Q: What does r²SCAN give for PuCm6O12 [R-3]?
A: The cell volume per atom is 15 Å3/atom.